Formula; Case; Theory; Remark; Lower limit of log10 of the uptake rate on TiN(100) over that on SiO2 (150 °C); Lower limit of log10 of the uptake rate on TiN(100) over that on SiO2 (250 °C); Lower limit of log10 of the uptake rate on TiN(100) over that on SiO2 (350 °C); Upper limit of log10 of the uptake rate on TiN(100) over that on SiO2 (150 °C); Upper limit of log10 of the uptake rate on TiN(100) over that on SiO2 (250 °C); Upper limit of log10 of the uptake rate on TiN(100) over that on SiO2 (350 °C)
bare TiN(100) vs. amorphous SiO2 (4.1 OH nm⁻²); "initial uptake of tricarbonyl(trimethylenemethane)ruthenium after the inhibitor thiophene (100 Pa; a full layer wherever it stays), 10 Pa precursor partial pressure"; transition-state theory on rev-vdW-DF2//r2SCAN+rVV10 (no better than guessing on published processes); "this method missed its lab check on sticking probabilities; first steps on ideal surfaces, not a film's selectivity; one patch of a glass that a learned potential made; the limits are for a further step that takes 1 s or no time; the reference surface relaxed to a lower form; the slab has a lower form; this approach missed its lab check on selectivity"; 2.6; -0.4; -2.2; 7.3; 7.9; 8.5